Calculated properties

With GGA-PBE, we obtain for W-site Nb in HfWO4 (#2) (16.7% Nb) a lattice parameter a of 5.034 angstrom, a b-axis lattice constant of 5.135 angstrom, a lattice constant c of 5.358 angstrom, a ⟨d⟩ from the doped site to its 7 NNs of 2.115 angstrom and a ΔV/V (per-atom volumes) of 0.335 %.